First-principles data

[ωB97X-D3(BJ)] gas-phase reaction Hf(MeCp)2(CH3)2 + HOSiH2OSiH2OH → Hf(OSiH2OSiH2OH)(MeCp)2(CH3) + CH4, second reactant: a molecular model of a pair of neighbouring silanols; surface modeled: silica: ΔS of reaction at 1 bar and 298 K = -58.4 J/(mol K), zero-point vibrational energy contribution to the heat of reaction = 2.4 kJ/mol